gas-phase dissociation Ru(allyl)(cod)⁻ → Ru(allyl)⁻ + cod, cod: 1,5-cyclooctadiene / ωB97M-V//ωB97X-D3(BJ) (remark: not checked against measurements; a ground state's spin is unsure; spin-contaminated; lacks the spin-orbit correction) / dissociation energy at 0 K: 3.79 eV
polar orthorhombic Pca2₁ HfO2 with Y on an Hf site paired with a vacant O site at the 180° domain wall on (100), with the tetragonal pattern reversed and the polar layers in register, charge +1, defect at (0, 0, 0) and (-0.25, -0.25, 0.25) of the non-polar parent's cell, 3-fold O site, one defect per 51 Å² of wall / LDA on r2SCAN+rVV10 geometries (remark: not checked against measurements; the wall slides freely from some places; the wall is held partway through a step, so it depends on the defects' spacing; uncorrected for its images' field, which can attract the wall) / binding energy to the wall (positive if they attract): 1.051 eV